Simulation summary

Crystal & Space group & Case & Method & Result \\
\hline
ZnCaO2 & Pmmn, No. 59 & ε_biax = -2.4% in the (001) plane & DFT-PBEsol & maximum first-shell Zn–neighbour separation r_max 2.275 Å; out-of-plane strain ε_⊥ for the (001) orientation 1.766 % \\
Nb6GaGe & Pm-3 & - & DFT (LDA) & average DOS within approximately ±0.2 eV of the Fermi level 1.431 states/eV per atom \\